With r²SCAN, we obtain for IrRu2ScC (space group #123) a product of resistivity and electron mean free path along the least favourable axis of 19.6 ×10⁻¹⁶ Ω m².